Simulation summary

gallium sulfide (GaS2) [P-1], (10-1) surface plane, outermost layer S, subsurface Ga by r²SCAN+rVV10 => outer atoms move out from slab middle (S) -0.06 Å
baddeleyite-type hafnia, H(i)-Sc(Hf) associate by DFT (r2SCAN) => metastable transition level above valence band (-1/-2) 2.31 eV